Computed values

amorphous HfO2 with 6.7 OH per nm², reaction O-H* + HfCl4 → O-HfCl3* + HCl at a full inhibitor layer of imidazole (bound by imidazole + OH* → C3H3N2* + H2O; 3.3 per nm²), 1.19 nm² cell by r²SCAN+rVV10 (remark: not checked against measurements; one patch of a glass that a learned potential made) → ΔE_rxn (separated reactants → adsorbed products) -1.25 eV
bare Ru(0001) slab, reaction Ru(tmm)(CO)3 → C7H5O3Ru* + H* (by C-H scission; Ru(tmm)(CO)3 = tricarbonyl(trimethylenemethane)ruthenium) at a full inhibitor layer of (tert-butyl)(dimethylamino)dimethylsilane (bound by SiMe2(tBu)(NMe2) → SiC8H20N* + ½ H2; 1.9 per nm²), 1.57 nm² of surface per supercell by rev-vdW-DF2//r²SCAN+rVV10 (remark: not checked against measurements; the inhibitors move aside, over an unknown barrier) → ΔE_rxn (separated reactants → adsorbed products) 0.17 eV